First-principles data

Compound, Symmetry, Case, Method, Remark, ε(0), experiment
LiHIBr, Cm, -, r2SCAN, -, 5, -
CsK₂InCl₆, R3, +1% biaxial strain in the (0001) plane, PBEsol, -, 6, -
LaLu3N2Se2F2, Cm, -0.5% biaxial strain in the (010) plane, r2SCAN, -, 15, -
SbAsN₂O₂, P1, -, r2SCAN, -, 7, -
Li₂GeS₃ (lithium metathiogermanate), Cc, -, PBEsol, -, 8, -
Ba₆BiSb₂Br₃, C2/m, -, PBEsol, doubtful, 17, -
diamond (carbon), -, +1.2% uniaxial strain along [111], r2SCAN+D4, -, 6, "unstrained C (cubic, Fd-3m): static permittivity = 5.7"
InAl₂N₃, Cc, on the lattice of GaAl2N3, r2SCAN, -, 8, -
Cs₂AgRhF₆, Fm3̄m, -, r2SCAN, -, 7, -
Na₂MgSnSe₄, I4̄, at 1 GPa, r2SCAN, -, 8, -
BaY2O4, Fd-3m, -, PBEsol, -, 16, -
TlPS2Se2, C2, -, PBEsol, doubtful, 16, -
MgY2O4, Imma, -, PBEsol, -, 13, -
BeZn₂S₃, Imm2, at 9 GPa, r2SCAN+D3(BJ)-ATM, -, 7, -
Ba₄B₂O₆BrCl, P3m1, -, r2SCAN, -, 9, -
Na3Sr3AsSb2, P-62m, -, PBEsol, doubtful, 17, -
ordered Rb₂S₀.₅Se₀.₅, P4/mmm, +1% biaxial strain in the (001) plane, r2SCAN, -, 6, -
LaScO₂S, P4mm, -, PBEsol, -, 14, -
Na₂SiTeO₆, R3, -, r2SCAN+D3(BJ), -, 7, -
Mg₂CdZnO₄, Pmmm, -, PBEsol, doubtful: two programs disagree under PBEsol, 22, -
ordered Mg₀.₂₅Cd₀.₇₅Te, Amm2, -, PBEsol, doubtful, 11, -
Ta₃NbCo₄Ge₄, P4̄3m, -, LDA, -, 30, -
CdBiS₂Br, C2/m, -, PBEsol, -, 35, -
K₂MgGeS₄, I4̄2m, -, PBEsol, -, 8, -